According to CCSD(T)//ωB97X-D3(BJ), the gas-phase dissociative ionization e⁻ + PH2(vinyl) → PH2 + C2H3⁺ + 2 e⁻ (remark: not checked against measurements) has a thermochemical threshold E_th(0 K) of 12.03 eV.

At the CCSD(T)//ωB97X-D3(BJ) level, the formation of the loosely bound complex InF2(C2H4)⁻ and a free F atom by DEA to InF3(C2H4) in the gas phase (remark: not checked against measurements) shows a thermochemical threshold E_th(0 K) of 1.69 eV.

At the r²SCAN-D4//ωB97X-D3(BJ) level, the gas-phase dissociative ionization e⁻ + TiH3Cl → TiH3⁺ (rearranged) + Cl + 2 e⁻ (remark: not checked against measurements) shows a thermochemical threshold E_th(0 K) of 11.89 eV.

According to PBE0-D3(BJ)//ωB97X-D3(BJ), the gas-phase dissociative ionization e⁻ + RuOI2 → RuI2 + O⁺ + 2 e⁻ (remark: not checked against measurements; a ground state's spin is unsure) has a thermochemical threshold E_th(0 K) of 18.05 eV.